Calculated properties

Formula; Symmetry; Case; Method; Result
AgF3; Pnma; (100) surface, 8.6 Å film; DFT (PBEsol); "average nearest-neighbour interatomic distance 1.940 Å; film thickness (nucleus to nucleus) 8.190 Å; minimum atomic pair distance r_min 1.872 Å"
Cu5PtCo2; No. 65; neutral point defect C_i, 32-atom supercell, referenced to the pure elements; DFT (PBEsol); E_f 0.88 eV